Simulation summary

| Formula | Theory | Remark | Harmonic free energy of adsorption at 10 Pa (200 °C) [eV] | Harmonic free energy of adsorption at 10 Pa (300 °C) [eV] | Harmonic free energy of adsorption at 10 Pa (400 °C) [eV] |
|---|---|---|---|---|---|
| Al(C2H5)2Br adsorbed on Al-terminated D023-ZrAl3(110) | rev-vdW-DF2 | this method missed its lab check on binding energies; some starts fell apart, so it may be short-lived | -0.33 | -0.05 | 0.22 |